Calculated properties

reconstructed amorphous Al2O3 with F, one impact of a neutral 25 eV Ar atom, perpendicular impact on a slab at 0 K, lateral offsets of 0.41 Å from Al lying 1.6 Å below the uppermost host atom and 1.94 Å from O lying 0.8 Å below it, depth negative above that atom
functional: r2SCAN molecular dynamics
remark: one trajectory, not a mean; a learned potential made the glass
PE gain (t = 55.7 fs): 12.27 eV
PE gain (t = 80.2 fs): 13.05 eV
PE gain (t = 103.1 fs): 14.06 eV
PE gain (t = 126.6 fs): 12.66 eV
PE gain (t = 174.5 fs): 11.02 eV
PE gain (t = 198.5 fs): 10.07 eV

hydroxylated monoclinic HfO2(-111) surface (2.3 terminal OH/nm², 2.3 bridging OH/nm²), N atom (in C12H30HfN3; bonded to 2 C and Hf) of the adsorbed product of the step O-H* + Hf(NEt2)4 → O-Hf(NEt2)3* + HNEt2, adsorbate coverage of 0.76 per nm²
functional: r2SCAN ΔSCF on r2SCAN+rVV10 geometries
remark: not checked against measurements; the product may have lower forms
nitrogen 1s core-electron binding-energy shift relative to N bonded to 2 C and Hf in gaseous Hf(NEt2)4: -0.16 eV
initial-state part of the N 1s shift (relative to N bonded to 2 C and Hf in gaseous Hf(NEt2)4): 0.63 eV